Computed values

At the HSE level, Be3H4F2 (space group C2) shows a calculated direct band gap of 7.84 eV, a mass density of 1.40 g/cm3 and a formation energy with respect to competing phases of 49 meV per atom.

According to r2SCAN+rVV10, Ba2Ag5BiTe6 (space group C2/m) has an average volume per atom of 30.2 Å³ per atom.

At the HSE level, CsLuZn3Se5 (space group R3m) shows a calculated direct band gap of 2.51 eV.

At the r2SCAN+rVV10 level, clinopyroxene NaMnGe2O6 shows a net spin moment of 0.40 Bohr magnetons per atom.

At the r²SCAN level, Mg2NbN3 (space group C2/c) shows a ΔEf of -1.24 eV per atom.

At the GGA-PBE level, YAu3 (space group P63/mmc) shows a ΔEf of -0.69 eV per atom.

According to r²SCAN, Ni5ZnAl2 (space group Pmm2) has an average volume per atom of 11.3 Å³ per atom.

At the r²SCAN level, YIrGa (space group Pnma) shows an average volume per atom of 18.9 Å³ per atom.